Compound  Theory  Remark  Rate per path of hopping in the easiest direction (25 °C) [s⁻¹]  Rate per path of hopping in the easiest direction (100 °C) [s⁻¹]  Rate per path of hopping in the easiest direction (250 °C) [s⁻¹]  Rate per path of hopping in the easiest direction (400 °C) [s⁻¹]
a single Ru adatom on Ru(0001) with Zn in a quarter of its top layer  transition-state theory on PBEsol  not checked against measurements; the added element's arrangement is assumed  1.4e-11  7.2e-07  0.16  150